First-principles data

When Nb_Ru in B20 RuSi (1 in 16) is calculated with optB88-vdW (remark: doubtful: it includes the strain energy of another functional's geometry), the substitutional energy is 0.76 eV.